Simulation summary

Formula & Case & Functional & Remark & Result \\
\hline
Ba₃TiS₅(001)/MgO(100) junction & - & r2SCAN+rVV10 & - & work of separation 0.43 J m-2; shortest distance across the interface 2.52 angstrom; dipole potential step across the interface 0.35 eV \\
c-BN(001)–ZrB₂ interface & - & r2SCAN & - & interfacial energy 4.00 J m-2 \\
largely disordered PtTl on HfO₂, interfacial oxygen 2 nm⁻² & - & r2SCAN & a learned potential made the glass & vacuum work function of the separated metal slab 4.704 eV; work of separation W_sep without relaxation 1.762 J m-2 \\
ZnO(0001̄)–LaPd₃ interface & - & r2SCAN & - & interfacial energy -0.08 J m-2 \\
Hf₀.₇Nb₀.₃O₂.₁₅ deposited on 1L-WS₂ & - & r2SCAN & a learned potential made the glass; this method failed its lab check & dielectric film density 6.939 g/cm3; ion-clamped dielectric constant of the insulator 4.020 \\
As in place of Si at the interface of TiC(111) on 4H-SiC(0001) & 3.05×10¹⁴ per cm² & HSE06 & a lone dopant may differ; an idealized interface; the same calculation in r2SCAN failed its lab check on Si and Ge & n-type SBH modulation by the interfacial dopant, relative to the undoped contact -0.28 eV \\
c-BN(110)–Hf₂Ga₃ interface & - & r2SCAN & - & interfacial energy 2.89 J m-2 \\
amorphous Si1O0.8N0.8 on monolayer WSe2 & - & dielectric-dependent PBE0 & a learned potential made the glass; this method failed its lab check & calculated insulator bandgap Eg 6.428 eV \\
CdTe(110)/SiGe(110) heterointerface & - & r2SCAN+rVV10 with HSE06 band edges & - & VBO (film relative to the substrate) -0.87 eV; CBO (film relative to the substrate) -0.59 eV \\
Hf2Ni on GaN(10-10) & - & r2SCAN & - & interfacial energy -1.07 J m-2 \\
crystalline TaVC₂ on HfO₂ & - & r2SCAN & a learned potential made the glass & vacuum work function of the separated metal slab 3.835 eV; work of separation W_sep without relaxation 1.665 J m-2 \\
interfacial sulfur impurity on silicon lattice sites, NiSi(001) on Si(001) & 1.12×10¹⁴ per cm² & r2SCAN & a nearly equal site gives another shift; the contact is strongly strained; an idealized interface; this method failed its lab check & substitutional impurity energy in the bulk of the silicon, referenced to the principal interfacial site 2.12 eV; ΔE (substituting for Si in Si atomic layer 7, with respect to the main interfacial site) 1.95 eV; ΔE (substituting for Si in Si atomic layer 3, relative to the main interface site) 0.37 eV; ΔE (substituting for Si in Si atomic layer 2, relative to the main interface site) 0.00 eV; energy with respect to the main interfacial site when replacing Si in the first atomic layer of silicon 0.01 eV; energy at the Si site in bulk NiSi relative to the main interface site 1.69 eV \\
BaCl₂(001)/BeO(101̄0) heterointerface & - & r2SCAN+rVV10 with HSE06 band edges & - & VBO (film relative to the substrate) 0.50 eV; CBO (film relative to the substrate) -2.84 eV \\
c-BN(001)–Pd interface & - & r2SCAN & - & interfacial energy 3.84 J m-2 \\
interface of SrZrO₃ with LaInₓY₁₋ₓO₃ (x = 0.25) (substrate: LaIn₀.₂₅Y₀.₇₅O₃(001)) & - & a dielectric-dependent hybrid + SOC & - & VBO (first layer relative to the second layer) -0.324 eV; calculated bandgap of the first layer 5.747 eV; calculated bandgap of the second layer 6.219 eV \\
GaSb(110)/Ca₂Nb₂O₇(110) junction & - & r2SCAN+rVV10 & - & work of separation 0.35 J m-2; shortest distance across the interface 1.94 angstrom; dipole potential step across the interface 1.29 eV \\
AgGaTe₂(110)/AlSb(110) junction & - & r2SCAN+rVV10 & - & work of separation 1.11 J m-2; minimum film–substrate interatomic distance 2.63 angstrom; potential energy step across the interfacial dipole layer -0.02 eV \\
film of Hf₅Te₄(110) on SrTa₂O₆(100) & - & r2SCAN+rVV10 with HSE06 band edges & this method failed a lab check: a barrier's change between two metals on one substrate & n-type barrier height 0.05 eV; p-type barrier height 4.75 eV \\
4H-SiC(0001̄)–WC interface & - & r2SCAN & - & interfacial energy 3.00 J m-2 \\
Pm-3m ScPt(110) on Fm-3m SrO(100) & - & r2SCAN+rVV10 with HSE06 band edges & this method failed a lab check: a barrier's change between two metals on one substrate & n-type barrier height 0.94 eV; p-type barrier height 3.84 eV \\
CdHf on amorphous HfSiO4 & - & r2SCAN & a learned potential made the glass & vacuum work function of the separated metal slab 3.612 eV; work of separation W_sep without relaxation 0.917 J m-2 \\
AlAsO₄(0001)/Si₂N₂O(010) junction & - & r2SCAN+rVV10 & - & work of separation 2.68 J m-2; shortest distance across the interface 1.67 angstrom; dipole potential step across the interface 0.13 eV \\
F_i at the ScSi(010)/Si(001) interface & 1.69×10¹⁴ per cm² & HSE06 & the Fermi level reaches a band edge; an idealized interface; the same calculation in r2SCAN failed its lab check & n-type SBH modulation by the interfacial dopant, relative to the undoped contact 0.01 eV \\
β-Ga₂O₃(001)–HfZn₂ interface & - & r2SCAN & - & interfacial energy -1.69 J m-2 \\